Calculations on KCu2O4 [Fmmm, No. 69] with r2SCAN meta-GGA yield a crystal density of 3.57 g/cc, a cohesive energy (E_coh) of 3.62 eV per atom and a D(EF) of 0.38 per eV per atom.
With r2SCAN meta-GGA, we obtain for Ba2Al2ZrO7 [C2/c, No. 15] a crystal density of 5.11 g/cc, a decomposition energy ΔEd (compound minus competing phases) of 70 meV atom⁻¹ and a cohesive energy (E_coh) of 6.44 eV per atom.
In the lab, SrSi (Cmcm) shows a density of 3.47 g/cm³ (CrB type (CaSi isotype), single crystal, X-ray density). Calculations on CrB-type SrSi with r2SCAN meta-GGA yield a crystal density of 3.48 g/cc, a decomposition energy ΔEd (compound minus competing phases) of -50 meV atom⁻¹, a cohesive energy (E_coh) of 3.78 eV per atom and a D(EF) of 0.28 per eV per atom.
With r2SCAN+rVV10, we obtain for Eu4As2O [I4/mmm, No. 139] a crystal density of 7.32 g/cc, a decomposition energy ΔEd (compound minus competing phases) of 3 meV atom⁻¹, a cohesive energy (E_coh) of 4.55 eV per atom and a D(EF) of 0.09 per eV per atom.
In the lab, LuCu5S4 (hexagonal Cu5RTe4 type) shows a density of 5.77 g/cm³ (direct density measurement). With DFT (PBE), we obtain for LuCu5S4 [P2_1/m, No. 11] a crystal density of 5.93 g/cc, a decomposition energy ΔEd (compound minus competing phases) of 50 meV atom⁻¹ and a cohesive energy (E_coh) of 3.98 eV per atom.
With r2SCAN meta-GGA, we obtain for BaSrCeSnO6 [F-43m] a crystal density of 6.23 g/cc, a decomposition energy ΔEd (compound minus competing phases) of 45 meV atom⁻¹ and a cohesive energy (E_coh) of 5.73 eV per atom.
With r2SCAN meta-GGA, we obtain for Pt2CuZn [P4/mmm] a crystal density of 15.74 g/cc, a decomposition energy ΔEd (compound minus competing phases) of 7 meV atom⁻¹, a cohesive energy (E_coh) of 4.60 eV per atom and a D(EF) of 0.16 per eV per atom.
With r2SCAN meta-GGA, we obtain for Zr5FeSn2 [I4/mcm, No. 140] a crystal density of 7.26 g/cc, a decomposition energy ΔEd (compound minus competing phases) of 30 meV atom⁻¹, a cohesive energy (E_coh) of 5.38 eV per atom and a D(EF) of 0.75 per eV per atom.
With DFT (PBEsol), we obtain for BaCo2As2 [I4/mmm, No. 139] a crystal density of 7.17 g/cc and a D(EF) of 0.90 per eV per atom.
Calculations on Tl2Ag2HfSe4 [C2/m, No. 12] with r2SCAN+rVV10 yield a crystal density of 8.49 g/cc, a decomposition energy ΔEd (compound minus competing phases) of 17 meV atom⁻¹ and a cohesive energy (E_coh) of 3.88 eV per atom.
Calculations on Sr2BC2N2(CN) [P2_1/m, No. 11] with r2SCAN meta-GGA yield a crystal density of 2.97 g/cc, a decomposition energy ΔEd (compound minus competing phases) of 464 meV atom⁻¹ and a cohesive energy (E_coh) of 5.62 eV per atom.
With r2SCAN+rVV10, we obtain for RbBi2IF6 [P-3m1] a crystal density of 6.77 g/cc, a decomposition energy ΔEd (compound minus competing phases) of 33 meV atom⁻¹ and a cohesive energy (E_coh) of 3.72 eV per atom.
Calculations on CuCdO2 [C2] with r2SCAN meta-GGA yield a crystal density of 7.26 g/cc, a decomposition energy ΔEd (compound minus competing phases) of 96 meV atom⁻¹ and a cohesive energy (E_coh) of 3.58 eV per atom.
Calculations on Al2O2ClF [P2_1/m, No. 11] with r2SCAN meta-GGA yield a crystal density of 2.89 g/cc, a decomposition energy ΔEd (compound minus competing phases) of 18 meV atom⁻¹ and a cohesive energy (E_coh) of 5.58 eV per atom.
Calculations on La3SbTe3 [C2] with r2SCAN+rVV10 yield a crystal density of 6.78 g/cc and a cohesive energy (E_coh) of 5.09 eV per atom.
As measured, HgSe (F-43m) has a density of 8.22 g/cm³ (zincblende) and a cohesive energy of 1.82 eV per atom (298 K). Calculations on zinc-blende HgSe [F-43m, No. 216] with r2SCAN+rVV10 yield a crystal density of 8.00 g/cc, a decomposition energy ΔEd (compound minus competing phases) of 24 meV atom⁻¹, a cohesive energy (E_coh) of 1.95 eV per atom and a D(EF) of 0.01 per eV per atom.